| Formula | Case | Method | Remark | Log10 of the prefactor of molecular desorption in s⁻¹ (250 °C) | Log10 of the rate constant of molecular desorption in s⁻¹ (150 °C) | Log10 of the rate constant of molecular desorption in s⁻¹ (250 °C) | Log10 of the rate constant of molecular desorption in s⁻¹ (350 °C) | Log10 of the rate constant of molecular desorption in s⁻¹ (450 °C) |
|---|---|---|---|---|---|---|---|---|
| clean W(110) | H2 adsorbed on a full inhibitor layer of methanesulfonic acid (bound by MeSO3H → CH3SO3* + ½ H2; 6.1 per nm²), surface cell area 1.48 nm² | transition-state theory on r²SCAN+rVV10 | this method missed its lab check on layers' densities and losses | 12.7 | 12.9 | 12.9 | 12.8 | 12.8 |